1. Cl occupying the oxygen site in underdense a-InGaZnO4 (ρ = 5.24 g cm⁻³), charge +1, as a chloride ion, with Cl bonded to Zn at 2.36 Å, In at 2.56 Å, Zn at 2.68 Å: DFT (r2SCAN) (remark: a learned potential made the glass) highest harmonic wavenumber of the defect's atoms, with the host held 252 cm-1, Bader charge of that Cl -0.66 e